Simulation summary

With r2SCAN, we obtain for Re3 Ta2 (space group #166) (remark: without LO-TO splitting) a highest phonon wavenumber at q = 0 (without LO–TO splitting) of 201 cm-1. With r2SCAN, we obtain for hexagonal tantalum diboride (shear strain of +1.8% between the [11̄00] and [0001] directions) (remark: without LO-TO splitting) a highest phonon wavenumber at q = 0 (without LO–TO splitting) of 806 cm-1.